DFT results

r²SCAN on HSE06 geometries predicts that the Al_Hf-Ti_Hf associate in Hf1 O2 (space group Pca21, No. 29) (charge 0, spin 1/2, about C1 symmetry, nucleus: Hf with 7 O at 2.02 to 2.26 Å, 2.23 Å from the atom with the most spin) (remark: a lower, rearranged state exists; the electron may be partly the host's own; the isotropic part lacks core polarization) has an isotropic ¹⁷⁷Hf hyperfine coupling a of -10.7 MHz and an axial ¹⁷⁷Hf hyperfine coupling b (A∥ = a + 2b) of -0.31 MHz.
r²SCAN on HSE06 geometries predicts that the Ga_Hf-W_Hf associate in ordered Hf0.5Zr0.5O2 (space group Pc, No. 7) (polar orthorhombic phase, Hf and Zr in alternate (001) planes, charge -1, spin 1, about C1 symmetry, nucleus: Hf with 7 O at 2.04 to 2.26 Å, 3.53 Å from the atom with the most spin) (remark: hardly checked against measurements for such a metal; the isotropic part lacks core polarization) has an isotropic ¹⁷⁷Hf hyperfine coupling a of 4.14 MHz and an axial ¹⁷⁷Hf hyperfine coupling b (A∥ = a + 2b) of 0.25 MHz.